Calculated properties

Calculations on the (112) surface of La2O3 (P-4m2) with DFT-r2SCAN yield a surface energy σ of 0.2 J/m^2.
Calculations on a hexagonal ordered ZrFeGe0.5Si0.5(10-11) slab (P-6, hexagonal) with DFT-r2SCAN yield a surface energy σ of 2.0 J/m^2.
With r²SCAN+D4, we obtain for a hexagonal ZrF2(0001) slab (P6_3/mmc, hexagonal) a surface energy σ of 0.1 J/m^2.
Calculations on an orthorhombic Gd7HfV7SiO32(110) slab (Fmm2, orthorhombic) with DFT-r2SCAN yield a surface energy σ of 0.7 J/m^2.
With DFT-r2SCAN, we obtain for a monoclinic Ga19Sn5IrO40(001) slab (Cm, monoclinic) a surface energy σ of 1.3 J/m^2.
Calculations on an orthorhombic Y5SiSe4(105) slab (Immm, orthorhombic) with DFT-r2SCAN yield a surface energy σ of 0.6 J/m^2.
With DFT-r2SCAN, we obtain for a monoclinic Y2HfSnW2O12(001) slab (P2, monoclinic) (remark: perhaps lowered by a distortion) a surface energy σ of 1.0 J/m^2.
Calculations on a cubic CaLaPd6B(110) slab (F-43m, cubic) with DFT-r2SCAN yield a surface energy σ of 1.4 J/m^2.